DFT results

Q: What does r²SCAN+rVV10 give for Be4SnS4 (Pm, #6)?
A: The formation energy from the elements is -0.90 eV atom⁻¹.

Task: estimate the r²SCAN result for MoAgSi2 (P4/nmm, #129).
Answer: formation energy from the elements -0.30 eV atom⁻¹